DFT results

We ran r²SCAN on tetragonal Sn₂PdNiLa in P4/nmm, no. 129 and found that its palladium 4d occupation number per atom is 9.3, its centroid of the occupied Pd 4d PDOS (E_F = 0) is -3.49 eV, its tin 5s occupation number per atom is 1.4, its centroid of the occupied Sn 5s PDOS (E_F = 0) is -7.72 eV, its tin 5p occupation number per atom is 2.8 and its centroid of the occupied Sn 5p PDOS (E_F = 0) is -2.90 eV.